Calculated properties

Mg2CrSbO6 (space group P21/m) was studied in r2SCAN with spin–orbit coupling, where its chromium orbital moment m_orb for the [1 0 −0.45] spin direction equals -0.024 μ_B.
Within r2SCAN with spin–orbit coupling, CrNiPt3 (space group Cmcm, No. 63) is found to have an orbital contribution to the Ni magnetic moment with spins oriented along the a axis of -0.018 μ_B and an orbital moment of Ni for c-axis magnetisation of -0.006 μ_B.
Within r2SCAN with spin–orbit coupling, Ag2MnSiSe4 (space group I-42m) is found to have a manganese orbital moment m_orb for the [0 0.08 1] spin direction of 0.016 μ_B and an orbital contribution to the Mn magnetic moment with spins oriented along the a axis of 0.009 μ_B.
Mn2Pd3Ag (space group P4/mmm, No. 123) was studied in r2SCAN with spin–orbit coupling, where its orbital moment of Mn for c-axis magnetisation equals 0.014 μ_B and its orbital contribution to the Mn magnetic moment with spins oriented along the a axis equals 0.013 μ_B.
V4FeRu (space group P4/mmm, No. 123) was studied in r2SCAN with spin–orbit coupling, where its orbital moment of Fe for c-axis magnetisation equals 0.038 μ_B, its orbital moment of Ru for c-axis magnetisation equals 0.010 μ_B, its orbital contribution to the Fe magnetic moment with spins oriented along the a axis equals 0.039 μ_B and its orbital contribution to the Ru magnetic moment with spins oriented along the a axis equals 0.009 μ_B.
Within r2SCAN with spin–orbit coupling, MgFeRh2C (space group P4/mmm, No. 123) is found to have an orbital moment of Fe for c-axis magnetisation of 0.074 μ_B and an orbital contribution to the Fe magnetic moment with spins oriented along the a axis of 0.024 μ_B.
ScZr2TiBi2 (space group I4mm, No. 107) was studied in r2SCAN with spin–orbit coupling, where its orbital moment μ_L of Sc with magnetisation parallel to [110] equals 0.012 μ_B, its orbital moment μ_L of Ti with magnetisation parallel to [110] equals -0.053 μ_B and its orbital moment of Ti for c-axis magnetisation equals -0.028 μ_B.
potassium hexafluororuthenate(V) (space group R-3m, No. 166) was studied in r2SCAN with spin–orbit coupling, where its orbital moment of Ru for c-axis magnetisation equals -0.026 μ_B and its orbital contribution to the Ru magnetic moment with spins oriented along the a axis equals -0.029 μ_B.